Simulation summary

| crystal | case | theory | remark | Al 2p3/2 binding energy shift relative to the substrate peak [eV] |
|---|---|---|---|---|
| pristine AlN(10-10) | surface Al atom (bonded to 3 N, and to O of the adsorbate; level with the adsorbate-free surface's top heavy atom; Al-N 1.78 to 1.91 Å, Al-adsorbate O 1.82 Å) beside intact adsorbed Mo(CO)6, coverage 1.08 per nm² | HSE06 ΔSCF on r2SCAN+rVV10 geometries | its lab check passed, but had no case like this; a bond of the surface opens | 0.08 |